First-principles data

Br6CdSn (R-3, No. 148) / SevenNet-l3i5 (machine-learned potential) / V/N: 31.4 A^3/atom
OSc3Zn (Pm-3m, No. 221) / DFT (PBEsol) / intrinsic resistivity at 300 K: 21.6 μΩ cm
cubic CsF3Pb / MS-PBEl / computed energy band gap: 3.20 eV
AgAl6CuW4 (C2/m, No. 12) / HSE06 hybrid DFT / bulk elastic modulus: 159 GPa
BaCu2F2S2Sr (P4mm, No. 99), +2.4% shear strain between [110] and [001] / DFT (PBEsol) / static dielectric constant κ: 13.5
Rh10SnPb (C2/m) / r²SCAN+rVV10 / density of states within about 0.4 eV of the Fermi energy: 1.160 states/eV per atom / energy relative to the composition-weighted average of Rh5Sn and Rh5Pb in their Cmmm forms: 2.210 meV per atom
MoTaTiW (Cmm2, No. 35) / HSE06 hybrid DFT / V/N: 16.2 A^3/atom
AlB2-type B2W (P6/mmm, No. 191) / HSE06 hybrid DFT / density of states within about 0.4 eV of the Fermi energy: 0.364 states/eV per atom